Sc<sub>3</sub>PdSn<sub>3</sub> (C2/m) was studied in DFT (r2SCAN), where its R at λ = 450 nm equals 45 %, its R at λ = 550 nm equals 45 %, its R at λ = 633 nm equals 46 % and its R at λ = 650 nm equals 47 %. Within DFT (r2SCAN), ZrFeCoSn (F-43m) is found to have a volume per atom of 15.6 Å³ per atom.